With HSE06, we obtain for AlIn$_2$As$_3$ (#20) a calculated direct band gap of 1.206 eV.